A hafnium substitutional on zirconium (Hf_Zr) (site 1 of 2) in Zr2NbMo3N6 (zirconium niobium molybdenum nitride) (space group P312) (1-in-6 replacement) was studied in MS0 (remark: doubtful: it includes the strain energy of another functional's geometry), where its substitution energy equals -0.10 eV.
Within HSE, a bismuth substitutional on selenium (Bi_Se) (next to 3 Cu and 1 Ge) in orthorhombic Cu2GeSe3 (space group Imm2) (1-in-15 replacement) is found to have a substitution energy of 2.12 eV.
A lead substitutional on indium (Pb_In) in D019 Ni3In (1-in-6 replacement) was studied in HSE (remark: doubtful), where its substitution energy equals 0.38 eV.
A gold substitutional on copper (Au_Cu) in AgCuF6 (silver copper fluoride) (space group R-3) (1-in-4 replacement) was studied in PET-OMat-S (machine-learned potential), where its substitution energy equals 0.72 eV.
A zirconium substitutional on calcium (Zr_Ca) in CaYS2 (calcium yttrium sulfide) (space group P63/mmc) (1-in-8 replacement) was studied in r²SCAN, where its substitution energy equals 1.90 eV.
Within r2SCAN+D3(BJ), a sulfur substitutional on oxygen (S_O) in RaB2SnO6 (space group R-3) (1-in-18 replacement) (remark: doubtful: it includes the strain energy of another functional's geometry) is found to have a substitution energy of 3.47 eV.
A hafnium substitutional on calcium (Hf_Ca) (11-fold site) in Ca2CuGe2 (calcium copper germanide) (space group C2/m) (1-in-12 replacement) was studied in r2SCAN+D3(BJ)-ATM, where its substitution energy equals 0.58 eV.
A molybdenum substitutional on copper (Mo_Cu) in rhombohedral perovskite LaCuO3 (1-in-8 replacement) was studied in PET-OMAD-S (machine-learned potential), where its substitution energy equals -7.17 eV.
Within GGA-PBEsol, an aluminum substitutional on silicon (Al_Si) in Zn2GeSiAs4 (space group I-42m) (1-in-4 replacement) is found to have a substitution energy of -0.38 eV.
A titanium substitutional on hafnium (Ti_Hf) in Hf4Co7Ge6 (hafnium cobalt germanide) (space group Im-3m) (1-in-8 replacement) was studied in r2SCAN+SOC, where its substitution energy equals 0.38 eV.
Within mBEEF, a bromine substitutional on sulfur (Br_S) in Y5SnS4 (yttrium tin sulfide) (space group I4/m) (1-in-12 replacement) (remark: doubtful: it includes the strain energy of another functional's geometry) is found to have a substitution energy of 1.99 eV.
Within r²SCAN, Cu substituting for Sn in Ti2Sn (space group P63/mmc) (1 in 12) (remark: doubtful) is found to have a substitution energy of 1.24 eV.
In substituting for Ge in GeSi12C (space group R3m) (1 in 4) was studied in r2SCAN+SOC (remark: doubtful: it includes the strain energy of another functional's geometry), where its substitution energy equals 1.46 eV.
A phosphorus substitutional on selenium (P_Se) (site 2 of 6) in HfZr3Se6Te2 (space group P3m1) (1-in-18 replacement) was studied in r²SCAN (remark: doubtful: it includes the strain energy of another functional's geometry), where its substitution energy equals 1.58 eV.
Within HSE, a bromine substitutional on oxygen (Br_O) (site 4 of 8) in SiO2 (space group C2/m) (1-in-24 replacement) is found to have a substitution energy of 6.15 eV.
An indium substitutional on vanadium (In_V) in Y2VO5 (yttrium vanadium oxide) (space group C2/c) (1-in-4 replacement) was studied in GGA-PBEsol, where its substitution energy equals 2.36 eV.
Cr substituting for Mn in Mn (space group Fm-3m) (1 in 27) was studied in HSE, where its substitution energy equals 1.35 eV.
A niobium substitutional on titanium (Nb_Ti) in intermetallic Hf3TiAl8 (space group R3m) (1-in-4 replacement) was studied in OFR2 (remark: doubtful: it includes the strain energy of another functional's geometry), where its substitution energy equals 0.17 eV.
Within GGA-PBEsol, an indium substitutional on mercury (In_Hg) (site 2 of 4) in Cd3Hg4STe6 (space group P1) (1-in-8 replacement) is found to have a substitution energy of 0.15 eV.
Pb substituting for Al in YCuAl (space group P31m) (1 in 9) was studied in MACE-MPA-0 (machine-learned potential), where its substitution energy equals 0.50 eV.
An aluminum substitutional on indium (Al_In) in intermetallic HfRuRhIn (space group F-43m) (1-in-8 replacement) was studied in r²SCAN, where its substitution energy equals -1.05 eV.
A strontium substitutional on rubidium (Sr_Rb) in Rb2TeO2F4 (space group I4/m) (1-in-8 replacement) was studied in GGA-PBEsol, where its substitution energy equals -1.47 eV.
Cs substituting for Ba in Ba2IrGaN (space group P4/mmm) (1 in 12) was studied in r2SCAN+SOC, where its substitution energy equals 1.82 eV.
Within optB88-vdW, a lead substitutional on bismuth (Pb_Bi) in intermetallic Ti6ZnBi (space group P-6m2) (1-in-6 replacement) (remark: doubtful: it includes the strain energy of another functional's geometry) is found to have a substitution energy of 0.22 eV.
Pb substituting for Sn (site 2 of 2) in CaPd12Sn3 (space group P4/mmm) (1 in 6) was studied in r2SCAN+SOC, where its substitution energy equals 0.83 eV.
A bismuth substitutional on tellurium (Bi_Te) (site 1 of 2) in Pt5S2Se6Te2 (space group P1) (1-in-4 replacement) was studied in r2SCAN+D3(BJ), where its substitution energy equals 0.17 eV.
Within r²SCAN, a germanium substitutional on zinc (Ge_Zn) in ZnTe (zinc telluride) (space group P6422) (1-in-12 replacement) is found to have a substitution energy of 1.49 eV.
Within r²SCAN, a silicon substitutional on aluminum (Si_Al) (4-fold site) in intermetallic La2Ag4ZnAl3 (space group C222) (1-in-9 replacement) is found to have a substitution energy of -0.05 eV.
Within GGA-PBEsol, a selenium substitutional on phosphorus (Se_P) in MoPAs (space group C2/m) (1-in-12 replacement) is found to have a substitution energy of 0.89 eV.
Within vdW-DF2, Bi substituting for Nb in Nb3Te4 (space group P63/m) (1 in 12) (remark: doubtful: it includes the strain energy of another functional's geometry) is found to have a substitution energy of 1.95 eV.
Within HSE06+D3(BJ), O substituting for S in InSbS (space group C2/m) (1 in 12) (remark: doubtful: it includes the strain energy of another functional's geometry) is found to have a substitution energy of -0.59 eV.
Within r²SCAN, a chlorine substitutional on selenium (Cl_Se) (3-fold site) in Ga5P3Se3 (space group Pm) (1-in-9 replacement) is found to have a substitution energy of 1.08 eV.